| Crystal | Symmetry | Functional | Result | expt. |
|---|---|---|---|---|
| monoclinic Li5NbO4 (lithium niobium oxide) | C2/c | r²SCAN | energy of formation -2.17 eV/atom | - |
| tetragonal SnMoN (tin molybdenum nitride) | P4/nmm | r2SCAN+rVV10 | density 7.42 g/cm³; energy above competing phases 515 meV/atom; cohesive energy 4.65 eV/atom; states at Fermi level 0.47 per eV per atom | - |
| monoclinic MgFeInO4 (magnesium iron indium oxide) | P21/m | r2SCAN+U | net moment 0.00 μB/atom | - |
| Rh(BF4)F2 | P-1 | r²SCAN | energy of formation -2.38 eV/atom | - |
| orthorhombic MgF2 (magnesium fluoride) | Cmcm | r²SCAN | density 2.70 g/cm³; energy above competing phases 169 meV/atom; cohesive energy 4.82 eV/atom | MgF2 (P42/mnm): cohesive energy 352 kcal/mol; MgF2 (sellaite, P42/mnm): density 3.148 g/cm³ (artificial material) |
| triclinic La2SiO4 | P1 | r²SCAN | volume 17.2 Å³/atom | - |
| tetragonal InZnCuNiCo2Ti2 | P4/nmm | r²SCAN | volume 13.4 Å³/atom | - |
| A15 Nb3Te | - | r²SCAN | bulk modulus 176 GPa | - |